Simulation summary

Formula & Symmetry & System & Theory & Remark & Result \\
\hline
Fe2RuPd (110) surface & Fm-3m & - & r2SCAN & - & vacuum work function 4.80 eV \\
1T-CoSe2 & - & - & r2SCAN+rVV10 & - & magnetization M 0.00 Bohr magnetons per atom \\
CoSn4 & Ccce & - & r2SCAN & - & volume per atom 22.4 Å³ per atom \\
MgBeH4 & Pnma & - & r2SCAN & - & energy cost of H2 loss 0.28 eV per molecule; first-stage gravimetric H2 release capacity 5.40 % \\
Ba6ScTaTc4O18 & P6_3mc & - & r2SCAN & - & enthalpy of formation -2.78 eV atom⁻¹ \\
Y2Ge & Amm2 & - & r2SCAN & - & crystallographic density D_x 5.19 g/cm3; formation energy ΔE_cp relative to the most competing phases 76 meV/atom; cohesive energy per atom 4.79 eV atom⁻¹; DOS at E_F 0.45 per eV per atom \\
BeAl2SiN4 & Pc & - & HSE06 & - & enthalpy of formation -1.39 eV atom⁻¹ \\
Fe2O(AsF6)4 & Pmc2_1 & - & r2SCAN+U+rVV10 & - & maximum local magnetic moment 3.73 μ_B; saturation magnetization 0.00 T; magnetic energy difference ΔE = E_other − E_FM (lowest-energy other order) -178 meV per magnetic atom \\
K4HfTi3Te8 & R-3m & double counting: fixed, bands: pbesol, kelvin: 600 & PBEsol+DMFT at 600 K with a fixed double counting, paramagnetic & - & paramagnetic DMFT band gap 0.0 eV; ratio of the DMFT effective mass to the band mass 2.51; electronic specific heat coefficient γ per formula unit from dynamical mean-field theory 122.3 mJ/(mol K²); largest screened local moment along one axis from paramagnetic DMFT 1.19 μ_B; maximum DMFT instantaneous local moment √⟨m_z²⟩ 1.79 μ_B \\
pseudobrookite Sc2TiO5 & - & - & r2SCAN+U & - & crystallographic density D_x 3.61 g/cm3 \\
CsRaLaMoO6 & F-43m & - & HSE06 & - & enthalpy of formation -2.50 eV atom⁻¹ \\
delafossite CuFeO2 & R-3m & - & r2SCAN+U+rVV10 & - & G 52 GPa; elastic modulus 141 GPa \\
BaVAg6 & P21/m & - & r2SCAN & - & maximum local magnetic moment 1.82 μ_B; saturation magnetization 0.00 T; abs((N_↑ − N_↓)/(N_↑ + N_↓)) at E_F 0.00 % \\
YV6W & P4/nmm & - & r2SCAN & the magnetic order is undecided & magnetization M 0.04 Bohr magnetons per atom \\
Y6Fe2Ga & Immm & j: 1.0, double counting: fixed, bands: r2scan, kelvin: 600 & r2SCAN+DMFT at 600 K with J = 1 eV and a fixed double counting & - & proportion of states on the magnetic ions at the poorer edge of the DMFT band gap, defined as 0 if the gap is absent or set by a broad band 0.00 % \\
MgGa2SiAs4 & I-42m & - & r2SCAN & - & crystallographic density D_x 4.42 g/cm3; formation energy ΔE_cp relative to the most competing phases 14 meV/atom; cohesive energy per atom 3.37 eV atom⁻¹ \\
Hf3P2S3 & P3m1 & - & r2SCAN+rVV10 & - & volume per atom 20.4 Å³ per atom \\
BaCoZnAs2 (103) surface & I-4m2 & - & PBEsol & - & specific surface energy 0.61 J m-2 \\
Mg5SiSb2 & I-4m2 & - & HSE06 & - & calculated bandgap 1.23 eV \\
W2MoO7 & P1 & - & r2SCAN & - & maximum local magnetic moment 0.53 μ_B; saturation magnetization 0.00 T; abs((N_↑ − N_↓)/(N_↑ + N_↓)) at E_F 0.00 % \\
Ga2RuO7 & P1 & - & r2SCAN+rVV10 & - & crystallographic density D_x 5.24 g/cm3; formation energy ΔE_cp relative to the most competing phases 48 meV/atom; cohesive energy per atom 4.68 eV atom⁻¹; DOS at E_F 0.03 per eV per atom \\
AlCrO2 & R-3m & - & r2SCAN & - & crystallographic density D_x 4.44 g/cm3; formation energy ΔE_cp relative to the most competing phases 142 meV/atom; cohesive energy per atom 5.62 eV atom⁻¹; DOS at E_F 0.03 per eV per atom \\
Mg2BeF6 & Pnma & - & r2SCAN+U & - & crystallographic density D_x 3.01 g/cm3 \\
SnIr2O7 & Pm & - & r2SCAN+rVV10 & the magnetic order is undecided & magnetization M 0.03 Bohr magnetons per atom \\